acac ligand loss from Al(acac)* to give Al* + acac* on Mo(111), acac: acetylacetonate by harmonic transition-state theory on rev-vdW-DF2 (remark: this method missed its lab check on barriers; DFT didn't follow the whole path) -> log10(k_f/s⁻¹) at 200 °C 3.9, log10(k_f/s⁻¹) at 300 °C 5.5, log10(k_f/s⁻¹) at 400 °C 6.7, log10 of the reverse rate constant in s⁻¹ at 300 °C, per site at unit coverages 4.4
the reaction cyclo[CH2CH2CH2CH2CH2CH]* → cyclo[CH2CH2CH2CH2CHCH]* + H* on Cu(111) by harmonic transition-state theory on optB88-vdW//rev-vdW-DF2 (remark: the same calculation in rev-vdW-DF2 missed its lab check on barriers) -> log10(k_f/s⁻¹) at 200 °C 5.0, log10(k_f/s⁻¹) at 300 °C 6.5, log10(k_f/s⁻¹) at 400 °C 7.6, log10 of the reverse rate constant in s⁻¹ at 300 °C, per site at unit coverages 4.2
the reaction Al(N(CH3)2)(CH3)* → Al(N(CH3)2)* + CH3* on Al-terminated Al3Ta(110) by harmonic transition-state theory on rev-vdW-DF2 (remark: this method missed its lab check on barriers) -> log10(k_f/s⁻¹) at 200 °C 1.0, log10(k_f/s⁻¹) at 300 °C 3.0, log10(k_f/s⁻¹) at 400 °C 4.3, log10 of the reverse rate constant in s⁻¹ at 300 °C, per site at unit coverages 10.2
*TiI4 + *AlH2 → *AlH2I + *TiI3 on Al-terminated Al3Ti(110) by harmonic transition-state theory on r2SCAN+rVV10//rev-vdW-DF2 (remark: the same calculation in rev-vdW-DF2 missed its lab check on barriers; may include the slab's own magnetism) -> lg(k_f/s⁻¹) at 200 °C, site-normalised, unit coverages 10.4, lg(k_f/s⁻¹) at 300 °C, site-normalised, unit coverages 10.8, lg(k_f/s⁻¹) at 400 °C, site-normalised, unit coverages 11.1, log10 of the reverse rate constant in s⁻¹ at 300 °C, per site at unit coverages 8.5
N2H4* → NH2NH* + H* on Ru(10-11) by harmonic transition-state theory on RPBE//rev-vdW-DF2 -> log10(k_f/s⁻¹) at 200 °C 6.0, log10(k_f/s⁻¹) at 300 °C 7.2, log10(k_f/s⁻¹) at 400 °C 8.1, log10 of the reverse rate constant in s⁻¹ at 300 °C, per site at unit coverages 0.3, log10 of the fraction of gas-phase collisions with the surface that lead to reaction at 300 °C -2.1
scission of SiH2CH2CHCH2* into SiHCH2CHCH2* and H* on the (100) face of the δ phase of Ni2Si terminated by Ni (axes b < a < c) by harmonic transition-state theory on r2SCAN+rVV10//rev-vdW-DF2 (remark: the same calculation in rev-vdW-DF2 missed its lab check on barriers) -> log10(k_f/s⁻¹) at 200 °C 8.8, log10(k_f/s⁻¹) at 300 °C 9.7, log10(k_f/s⁻¹) at 400 °C 10.4, log10 of the reverse rate constant in s⁻¹ at 300 °C, per site at unit coverages 13.1
MoN(CO)* → MoN* + CO* on the Mo/N-terminated β-Mo2N(001) surface by harmonic transition-state theory on r2SCAN+rVV10//rev-vdW-DF2 (remark: the same calculation in rev-vdW-DF2 missed its lab check on barriers; the saddle is mainly another motion than the bond's breaking) -> log10(k_f/s⁻¹) at 200 °C 9.9, log10(k_f/s⁻¹) at 300 °C 10.5, log10(k_f/s⁻¹) at 400 °C 10.8, log10 of the reverse rate constant in s⁻¹ at 300 °C, per site at unit coverages 11.1
the reaction SiBrI2* → SiI2* + Br* on Si/Ti-terminated C54-TiSi2(131) (axes a < b < c) by harmonic transition-state theory on r2SCAN+rVV10//rev-vdW-DF2 (remark: the same calculation in rev-vdW-DF2 missed its lab check on barriers) -> log10(k_f/s⁻¹) at 200 °C 10.6, log10(k_f/s⁻¹) at 300 °C 10.9, log10(k_f/s⁻¹) at 400 °C 11.1, log10 of the reverse rate constant in s⁻¹ at 300 °C, per site at unit coverages 6.8
*BH2OC(CF3)(CHC(CF3)(O)) dissociation to *hfac + *BH2 on Rh(111), hfac: hexafluoroacetylacetonate by harmonic transition-state theory on RPBE//rev-vdW-DF2 (remark: a bond is so stretched that an adsorbate may be little more than its pieces; the barrier may be far too high, as the path may not begin at the reactant's lowest pose) -> log10(k_f/s⁻¹) at 200 °C 4.5, log10(k_f/s⁻¹) at 300 °C 6.0, log10(k_f/s⁻¹) at 400 °C 7.0
CHNH* → CNH* + H* on Ir(111) by harmonic transition-state theory on RPBE//rev-vdW-DF2 -> log10(k_f/s⁻¹) at 200 °C 3.9, log10(k_f/s⁻¹) at 300 °C 5.5, log10(k_f/s⁻¹) at 400 °C 6.6, log10 of the reverse rate constant in s⁻¹ at 300 °C, per site at unit coverages 1.7
Al(CH3)3F(ads) → Al(CH3)2F(ads) + CH3(ads) on γ-TiAl(110) with Al termination by harmonic transition-state theory on RPBE//rev-vdW-DF2 -> log10(k_f/s⁻¹) at 200 °C 8.2, log10(k_f/s⁻¹) at 300 °C 8.8, log10(k_f/s⁻¹) at 400 °C 9.3, log10 of the reverse rate constant in s⁻¹ at 300 °C, per site at unit coverages 7.4
the reaction SiCl3* → SiCl2* + Cl* on Si-terminated tetragonal MoSi2(112) by harmonic transition-state theory on r2SCAN+rVV10//rev-vdW-DF2 (remark: the same calculation in rev-vdW-DF2 missed its lab check on barriers) -> log10(k_f/s⁻¹) at 200 °C 9.3, log10(k_f/s⁻¹) at 300 °C 9.8, log10(k_f/s⁻¹) at 400 °C 10.2, log10 of the reverse rate constant in s⁻¹ at 300 °C, per site at unit coverages 6.7
reaction Rh(Me-amd)(CO)* → Rh(CO)* + Me-amd* on Si-terminated MnP-type RhSi(011) (axes b < a < c), Me-amd: N,N'-dimethylacetamidinate by harmonic transition-state theory on rev-vdW-DF2 (remark: this method missed its lab check on barriers) -> log10(k_f/s⁻¹) at 200 °C 8.2, log10(k_f/s⁻¹) at 300 °C 8.9, log10(k_f/s⁻¹) at 400 °C 9.5, log10 of the reverse rate constant in s⁻¹ at 300 °C, per site at unit coverages 9.4
scission of surface-bound COH into surface-bound OH and a carbon adatom on the Co/Si termination of CoSi(100) by harmonic transition-state theory on optB88-vdW//rev-vdW-DF2 (remark: the same calculation in rev-vdW-DF2 missed its lab check on barriers) -> log10(k_f/s⁻¹) at 200 °C 3.2, log10(k_f/s⁻¹) at 300 °C 4.8, log10(k_f/s⁻¹) at 400 °C 6.0
CH3C* → CH2C* + H* on Al/Co-terminated CoAl(110) by harmonic transition-state theory on RPBE//rev-vdW-DF2 -> log10(k_f/s⁻¹) at 200 °C 4.4, log10(k_f/s⁻¹) at 300 °C 5.8, log10(k_f/s⁻¹) at 400 °C 6.7, log10 of the reverse rate constant in s⁻¹ at 300 °C, per site at unit coverages 5.1
the reaction Ta((CH3)3CN)(N(CH3)2)2* → Ta(N(CH3)2)2* + (CH3)3CN* on N-terminated ε-TaN(10-11) by harmonic transition-state theory on optB88-vdW//rev-vdW-DF2 (remark: the same calculation in rev-vdW-DF2 missed its lab check on barriers; the saddle has no imaginary mode on a rigid slab) -> log10(k_f/s⁻¹) at 200 °C 1.0, log10(k_f/s⁻¹) at 300 °C 3.0, log10(k_f/s⁻¹) at 400 °C 4.4, log10 of the reverse rate constant in s⁻¹ at 300 °C, per site at unit coverages 2.8
the reaction CHNH2* → CHNH* + H* on Si-terminated Mo3Si(110) by harmonic transition-state theory on RPBE//rev-vdW-DF2 -> log10(k_f/s⁻¹) at 200 °C 2.4, log10(k_f/s⁻¹) at 300 °C 4.3, log10(k_f/s⁻¹) at 400 °C 5.7, log10 of the reverse rate constant in s⁻¹ at 300 °C, per site at unit coverages 7.3
SiH3Br* → SiH2Br* + H* on Si-terminated TiSi(210) (b < c < a) by harmonic transition-state theory on rev-vdW-DF2 (remark: this method missed its lab check on barriers; it probably has a faster way to split) -> log10(k_f/s⁻¹) at 200 °C 11.9, log10(k_f/s⁻¹) at 300 °C 12.2, log10(k_f/s⁻¹) at 400 °C 12.3, log10 of the reverse rate constant in s⁻¹ at 300 °C, per site at unit coverages 11.8, log10 of the fraction of gas-phase collisions with the surface that lead to reaction at 300 °C 0.0
elementary step Pt(CH3)3* → Pt(CH3)2* + CH3* on Si-terminated PtSi(011) (b < a < c setting) by harmonic transition-state theory on rev-vdW-DF2 (remark: this method missed its lab check on barriers; no saddle was found on the path) -> log10(k_f/s⁻¹) at 200 °C 13.0, log10(k_f/s⁻¹) at 300 °C 13.1, log10(k_f/s⁻¹) at 400 °C 13.1
scission of surface-bound CNH2 into surface-bound NH2 and a carbon adatom on the Al/Ir termination of IrAl(110) by harmonic transition-state theory on rev-vdW-DF2 (remark: this method missed its lab check on barriers; the surface itself rearranges) -> log10(k_f/s⁻¹) at 200 °C -4.1, log10(k_f/s⁻¹) at 300 °C -1.1, log10(k_f/s⁻¹) at 400 °C 1.1, log10 of the reverse rate constant in s⁻¹ at 300 °C, per site at unit coverages 7.4
F atom transfer from adsorbed SiF2I to the Si-terminated TaSi2(10-12) surface, leaving SiFI* by harmonic transition-state theory on rev-vdW-DF2 (remark: this method missed its lab check on barriers) -> log10(k_f/s⁻¹) at 200 °C 6.7, log10(k_f/s⁻¹) at 300 °C 7.7, log10(k_f/s⁻¹) at 400 °C 8.4, log10 of the reverse rate constant in s⁻¹ at 300 °C, per site at unit coverages 11.6
WOBr* → WO* + Br* on W(110) by harmonic transition-state theory on rev-vdW-DF2 (remark: this method missed its lab check on barriers) -> log10(k_f/s⁻¹) at 200 °C 6.8, log10(k_f/s⁻¹) at 300 °C 7.8, log10(k_f/s⁻¹) at 400 °C 8.5, log10 of the reverse rate constant in s⁻¹ at 300 °C, per site at unit coverages 12.0
the reaction Ru(tmm)(CO)3* → Ru(CH2C(CH)CH2)(CO)3* + H* on Ru/Si-terminated CsCl-type RuSi(110) precovered with 2.4 tmm per nm², 1.7 nm² cell, tmm: trimethylenemethane by harmonic transition-state theory on rev-vdW-DF2 (remark: this method missed its lab check on clean surfaces' barriers; may be too fast, as any rise to the separated fragments isn't counted) -> log10(k_f/s⁻¹) at 200 °C 0.8, log10(k_f/s⁻¹) at 300 °C 2.8, log10(k_f/s⁻¹) at 400 °C 4.2, log10(s_r) at 300 °C, with s_r the reactive sticking coefficient without blocking by the layer -9.6